DFT results

When KMgPuBr6 (P-31c) is calculated with r2SCAN+U, the V_zz at the K nucleus is -0.36 ×10²¹ V/m², the EFG asymmetry parameter η at the K site is 0.23, the magnitude of C_Q(K) is 0.519 MHz, the highest NQR transition frequency for K is 0.262 MHz, the V_zz at the Mg nucleus is -0.089 ×10²¹ V/m² and the EFG asymmetry parameter η at the Mg site is 0.39.
When AgTiWO6 (C2/c) is calculated with r²SCAN, the V_zz at the Ag nucleus is -10.9 ×10²¹ V/m², the EFG asymmetry parameter η at the Ag site is 0.36, the V_zz at the Ti nucleus is 2.11 ×10²¹ V/m², the EFG asymmetry parameter η at the Ti site is 0.35, the magnitude of C_Q(Ti) is 12.6 MHz and the highest NQR transition frequency for Ti is 2.67 MHz.
We ran r2SCAN+rVV10 on KGeBr3 (Pna21) and found that its V_zz at the K nucleus is -0.46 ×10²¹ V/m², its EFG asymmetry parameter η at the K site is 0.65, its magnitude of C_Q(K) is 0.665 MHz, its highest NQR transition frequency for K is 0.356 MHz, its V_zz at the Ge nucleus is -3.77 ×10²¹ V/m² and its EFG asymmetry parameter η at the Ge site is 0.34.
We ran r²SCAN on AlGaPdNi (No. 99) and found that its V_zz at the Al nucleus is 0.32 ×10²¹ V/m², its EFG asymmetry parameter η at the Al site is 0.00, its magnitude of C_Q(Al) is 1.13 MHz and its highest NQR transition frequency for Al is 0.340 MHz.